First-principles data

When an Ag₃Zn(010) slab (C2/m) (8.5 Å thick layer) is calculated with LDA, the mean nearest-neighbor separation is 2.630 angstrom, the geometric slab thickness excluding atomic radii is 7.032 angstrom and the minimum interatomic distance is 2.581 angstrom.